Simulation summary

* gaseous Ru(C4H6)(CO)3, name: (butadiene)tricarbonylruthenium: r²SCAN-D4//ωB97X-D3(BJ) (remark: not checked against measurements) vertical IE 8.37 eV, adiabatic ionization potential 7.73 eV, AEA (anion rearranges) 0.73 eV, anion VDE (rearranged anion structure) 2.41 eV
* H2O* + Cl* -> HCl* + OH* step on the Si-terminated C54-TiSi2(111) slab: r²SCAN+rVV10//rev-vdW-DF2 (remark: the same calculation in rev-vdW-DF2 missed its lab check) activation energy relative to the separately adsorbed reactants 0.42 eV
* orthorhombic Pbcn HfO2, polar-phase (011) in-plane lattice, ε_∥ = +1%, this phase in its lowest-energy epitaxial orientation: LDA (remark: not checked against measurements) ΔE vs. polar Pca21 film 179.3 meV per formula unit
* P21/c HfO2 with 6.25% of the cations replaced by Mg and 12.5% by Ta, fully relaxed Hf26Ta4Mg2O64 supercell, one special quasi-random structure: HSE06 (remark: not checked against measurements) calculated bandgap (counting any defect levels) 5.2 eV
* rupture of the Si–N linkage of Si(NHSiH3)(OH)2–NHSiH3 (a molecular model of silicon nitride) by HF and H3O⁺ acting together in water, associative mechanism, 3 additional explicit waters, preformed etchant complex at 1 mol/L: ωB97M-V/SMD//B3LYP-D4 (remark: this method missed its lab check; rough, as its top isn't a saddle; ωB97M-V's Si-N barriers are far below those from measured etch rates) gas-phase electronic energy component of the Gibbs free energy of activation at 25 °C 83.1 kJ mol⁻¹, continuum solvation contribution to ΔG‡ at 25 °C -30.3 kJ mol⁻¹, ΔZPE‡ at 25 °C -12.9 kJ mol⁻¹, ΔH_therm contribution to ΔG‡(25 °C) 0.8 kJ mol⁻¹, entropic component of the activation free energy (−TΔS, 25 °C) -3.1 kJ mol⁻¹
* Pd adatom on suspended single-layer 1H-MoS2 with a single Re_Mo substitution: rev-vdW-DF2 on r²SCAN+rVV10 geometries (remark: not checked against measurements) activation energy for penetration of the sheet from the site where it lands 4.63 eV
* amorphous oxide with a metal composition of In:Ga:Zn = 1:3:6, O atom (bonded to 1 Ga and 3 Zn; 3.86 Å from the defect) at an O vacancy holding one H (charge -1; as H on metal; the missing O was bonded to 1 In, 1 Ga and 1 Zn; nearest metals Ga at 2.1 Å, Zn at 2.3 Å, Zn at 3.1 Å, In at 3.4 Å and Zn at 3.5 Å): HSE06 on r²SCAN geometries (remark: such values missed their lab check; a learned potential made the glass; it may ionize in a larger cell; metals trap two of the electrons, and in HSE06 such forms are almost never as stable as charge +1) ¹⁷O NMR quadrupolar coupling parameter C_Q -0.86 MHz
* Cu adatom on Al(110): transition-state theory on PBEsol with r²SCAN+rVV10's prefactor (remark: the same calculation in r2SCAN+rVV10 missed its lab check on barriers; the adatom is metastable, as it's lower once it enters or rearranges the surface) surface-diffusion hop rate per path, lowest-barrier direction, 25 °C 4600 s⁻¹, surface-diffusion hop rate per path, lowest-barrier direction, 100 °C 280000 s⁻¹, surface-diffusion hop rate per path, lowest-barrier direction, 250 °C 3.1e+07 s⁻¹, surface-diffusion hop rate per path, lowest-barrier direction, 400 °C 4.2e+08 s⁻¹
* carbon (Fd-3m), vacancy complexed with a substitutional As dopant, ground-state configuration in each charge state: DD-r²SCAN lowest principal value of the elastic dipole tensor for q = +1, E_F = E_VBM (positive = expansive) -15.2 eV, intermediate principal value of the force dipole tensor (elastic dipole, positive for dilation of the crystal) in the +1 charge state, E_F at the valence band top 31.0 eV, maximum principal elastic dipole, charge +1, E_F − E_VBM = 0 (positive for expansion) 31.0 eV
* adsorbate-free amorphous Al2O3, reaction HfCl4 → HfCl3* + Cl*, surface cell area 1.11 nm²: ωB97M-V//r²SCAN+rVV10 (remark: not checked against measurements; one patch of a glass that a learned potential made) ΔE_rxn (separated reactants → adsorbed products) -3.32 eV
* amorphous oxide with a metal composition of In:Ga:Zn = 10:1:1, O atom (of a hydroxyl; neighbours In at 2.18 Å (which has 5 O), In at 2.19 Å (5 O); H at 0.982 Å; 0.98 Å from the defect) at interstitial H (charge +1; as a hydroxyl; nearest metals In at 2.6 Å, In at 2.6 Å, In at 3.0 Å, In at 3.1 Å and In at 3.2 Å): r²SCAN with half a core hole (remark: such values missed their lab check; a learned potential made the glass; includes a lasting rearrangement of the glass) defect-induced shift of the same atom's O K-edge onset 2.12 eV, O K-edge XAS spectral centroid relative to that of the same atom in the absence of the defect 1.91 eV
* amorphous InGaZnO4 (cooled at 3 K/ps), Zn atom (bonded to 5 O at 1.89 to 2.33 Å), defect-free, quenched sample 1: HSE06 on r²SCAN geometries (remark: such values missed their lab check; a learned potential made the glass; the sign means little, as η is near 1) QCC C_Q for Zn-67 -28.7 MHz
* freestanding 6-cation-layer (-201) slab cleaved from bulk C2/m β-Ga2O3, indexed on a 12.2 × 3.0 × 5.8 Å cell, 2×1 cell, with 2 × (O replaced by NH) on each face per 45 Å² cell: r²SCAN+rVV10 (remark: not checked against measurements; sensitive to the arrangement of H; the k-mesh can miss a band edge) mean electron affinity χ of the two faces, referenced to the bulk conduction band minimum 4.04 eV
* gaseous SiF3(NiPr2)⁺, doublet, cation of: (diisopropylamino)trifluorosilane: ωB97X-D3(BJ) r(Si-F) (center to ligand) 1.558 Å, distance between Si and N 1.801 Å, smallest ∠(F–Si–F) 111 °, largest angle subtended at Si by two F atoms 113 °, smallest F–Si–N bond angle 106 °, maximum bond angle θ(F-Si-N) 109 °
* surface reaction CH2CH(ads) + O(ads) → C2H2(ads) + OH(ads) on Rh(211): rev-vdW-DF2 length of the breaking C-H bond in the transition state 1.36 Å, H-O bond length in the transition state (forming bond) 1.28 Å, rigid-slab imaginary frequency at the first-order saddle point, given as a positive number 1551 cm⁻¹, net atomic Bader charges summed over the adsorbate in the transition state -0.82 e, zero-point energy contribution to the forward activation barrier -0.17 eV
* gas-phase DEA channel FeCl2(CO)3 + e⁻ → FeCl2(CO)2⁻ + CO: B2GP-PLYP-D3(BJ)//ωB97X-D3(BJ) (remark: not checked against measurements; a ground state's spin is unsure; spin-contaminated) thermochemical reaction threshold ΔE(0 K) -2.43 eV
* isolated W adatom on W(110) with 0.25 ML of Si substituted into the surface layer: transition-state theory on RPBE with r²SCAN+rVV10's prefactor (remark: not checked against measurements; the added element's arrangement is assumed; the prefactor is assumed, and may be tenfold off) per-path rate constant for adatom exchange with a surface atom at 25 °C 11000 s⁻¹, per-path rate constant for adatom exchange with a surface atom at 100 °C 580000 s⁻¹, per-path rate constant for adatom exchange with a surface atom at 250 °C 5.1e+07 s⁻¹, per-path rate constant for adatom exchange with a surface atom at 400 °C 6.1e+08 s⁻¹
* Si0.5Ge0.5(100)-(2×1) slab with every dimer atom bonded to a single H, etch step H(g) → H (on the site's own Si), with the surface's Ge-Si (the named bond) parted (the first reaction of H• near the Si-Ge back bond of (*Ge)2SiH2; once the site has reacted with 1 H2), initial Si site coordination: 2 H at 1.49/1.49 Å + 2 Ge at 2.38/2.38 Å, A_cell = 1.22 nm²: r²SCAN+rVV10 (remark: one random arrangement of the alloy) ZPE correction to the reaction energy (separated reactants → product) 0.20 eV
* zinc- and silicon-codoped wurtzite AlN, with 16.7% and 16.7% of cation sites occupied, respectively, (0001) film, ε_xx = ε_yy = +3%, single SQS cell (Al32Zn8Si8N48): r²SCAN+rVV10 (remark: not checked against measurements) longitudinal bulk acoustic wave velocity along the c axis, open circuit 9.72 km s⁻¹
* silicon (Fd-3m), (111) cleavage through a layer of interstitial He, He areal density 1.95 nm⁻², i.e. 1 per 4 in-plane primitive cells, uncharged cell, interlayer spacing 2.36 Å at the cut: PBEsol on rescaled r²SCAN geometries (remark: not checked against measurements) W_sep(with He) − W_sep(pure) per He atom for rigid cleavage -0.52 eV, rigid-block cohesive strength estimated at the separation of maximum traction in r2SCAN 20.5 GPa, relative shift of the maximum traction from the pure-crystal value, estimated at the opening of maximum traction in r2SCAN -4.2 %
* NH2/NH-terminated β-Si3N4(0001) (6.0 NH2 nm⁻², 6.0 NH nm⁻²), band of the Si-N stretch of NH2 bonded to Si (mixed with the motion of the slab's own bonds; one mode per cell) at the reacting site after the step N-H* + HfCp(NMe2)3 → N-Hf(C5H5)(NMe2)2* + HNMe2, 1.5 nm² surface cell: PBEsol (remark: the product may have lower forms) bond length averaged over the stretching bonds 1.726 Å
* N atom transfer from adsorbed HCN to the Si-terminated TaSi2(10-12) surface, leaving CH*: rev-vdW-DF2 (remark: this method missed its lab check) activation energy from the adsorbed reactant 0.87 eV, saddle-point energy with respect to the gaseous reactant -1.21 eV
* a-TiO2 with a surface OH coverage of 4.1 per nm², bis(2,4-dimethylpentadienyl)ruthenium adsorbed, surface cell area 1.46 nm²: r²SCAN+rVV10 (remark: one patch of a glass that a learned potential made) μ_cell(after adsorption) − μ_cell(before adsorption), positive for the positive end outward 0.60 e Å, zero-point vibrational energy correction to E_ads 0.05 eV, entropy change upon adsorption within the harmonic approximation, T = 250 °C, p = 1 bar -188 J/(mol K)
* OSiO adsorbed on Al/Ni-terminated NiAl(110): rev-vdW-DF2 q_ads (Bader) -1.22 e, adsorption-induced work function change at a coverage of one adsorbate per 0.94 nm² 0.50 eV, wavenumber of the stiffest harmonic adsorbate mode 1026 cm⁻¹